- (100)-oriented YNiGe2 surface [Cmcm, #63], slab thickness = 6.1 Å: r²SCAN+rVV10 (remark: doubtful: it includes the strain energy of another functional's geometry) surface energy 1.61 J/m2
- Ca2Co4Ga5Ge [Cm, #8], near configuration: DFT-HSE06 density of electronic states g(E) within roughly 0.4 eV on either side of the Fermi level 0.377 states/eV per atom
- Mg4NiCu2 [R-3m, #166], iron substitutional on nickel (FeNi), 1-in-4 replacement: DFT-r2SCAN a 4.383 Å, cell length c 21.13 Å, mean dopant-site bond length (CN = 14) 2.848 Å, per-atom volume change ΔV/V0 1.026 %
- (100)-oriented K3InBr4 surface [I4/mmm, #139], slab thickness = 13.1 Å: DFT-HSE06 computed VBM–CBM gap 3.62 eV
- ilmenite-type MgGeO3 [R-3]: DFT-r2SCAN me* 0.36 mₑ
- KHSeO3 [P-1], (001) surface, 11.7 Å film: HISS conduction band minimum below the vacuum level 0.48 eV
- YCo4Ni8 [C2/m, #12], neutral vacancy on the nickel sublattice (VNi) (14-fold site), 26 atoms per supercell, pure elements as reference: r²SCAN+rVV10 (remark: doubtful: it includes the strain energy of another functional's geometry) formation energy E_f 1.61 eV
- (111)-oriented Cs2PoI6 surface [Fm-3m, #225], slab thickness = 6.8 Å: r²SCAN+rVV10 conduction band minimum below the vacuum level 3.94 eV